Computed values

Task: estimate the r2SCAN meta-GGA result for cleavage through a sheet of interstitial H in the (111) plane of Ge in Fd-3m (7.16 H per nm² or 1 per primitive cell of the plane, neutral cell, cut between atomic planes 2.46 Å apart) (remark: not checked against measurements; the electronic state may change as the cut opens; the guests' form in the crystal is probably only metastable).
Answer: peak traction (in rigid separation) 5.98 GPa and relative change in the peak traction (from the pure crystal's) -64.7 %